DFT results

| formula | space group | system | method | remark | result |
|---|---|---|---|---|---|
| Sr3Cr2O6 | I4/mmm | - | rigid-ion Morse (force field) | without LO-TO splitting | highest Γ-point phonon frequency 664 cm-1 |
| 1T-hafnium(IV) selenide | - | - | rev-vdW-DF2 | - | mean atomic volume 25.1 Å³ per atom |
| GeSiC | P3m1 | -3% uniaxial strain along [0001], other dimensions held | mBEEF | - | average DOS within approximately ±0.2 eV of the Fermi level 0.164 states/eV per atom |
| Zn6S2TeSe3 | P1 | +0.75% uniaxial strain along [001] | r2SCAN | - | εs 9.6 |
| Cd2Zn3S3Te2 | R3m | - | PET-OMAD-S (machine-learned potential) | - | bulk modulus B 55 GPa |
| CsRbTlInTe2 | Pm | - | PBEsol | - | hole conductivity effective mass (directional harmonic mean) 0.808 m₀; GH 5.94 GPa; modulus of elasticity (Hill average) 15.66 GPa; maximum zone-centre phonon frequency ω_max of the modelled cell 127.2 cm-1; alloy formation enthalpy from the Pm parent compounds Cs2TlInTe2 and Rb2TlInTe2 -1.214 meV atom⁻¹; Poisson's ratio (Voigt–Reuss–Hill average) 0.317 |
| Na2LiVS2Se2 | P2 | - | r2SCAN+D3(BJ)-ATM | doubtful | hole conductivity effective mass (directional harmonic mean) 2.835 m₀ |
| Pd5Sn7 | I4mm | -4.5% [100] uniaxial strain | PBEsol | - | mean atomic volume 20.4 Å³ per atom |
| Ca2IrInN | P4/mmm | - | HSE06 | - | mean atomic volume 20.0 Å³ per atom |
| Zn6PbS6Se | R3m | - | r2SCAN | doubtful: the gap is so narrow that the bands may be crossed or inverted | calculated band gap Eg 0.09 eV |
| TiIrCu | Cmcm | pressurized to 2.5 GPa | HSE06 | - | average DOS within approximately ±0.2 eV of the Fermi level 0.187 states/eV per atom |
| ordered NaCaAs0.25P0.75 | P-43m | - | r2SCAN | - | average electron effective mass 0.61 m₀ |